DFT results

HSE06 predicts that a C atom (bonded to 3 Si at 1.77 to 1.78 Å; 2.1 Å from the defect's centre; 5.5 Å into the 4H-SiC from the interface) at a Si vacancy (charge -3; spin moment 1 μB; 3.8 Å into the 4H-SiC from the interface) in a stack of SiO2 on 4H-SiC(11-20) (remark: one small model of the interface) has an intrinsic-atomic-orbital (IAO) charge of C (ground state) of -1.19 e.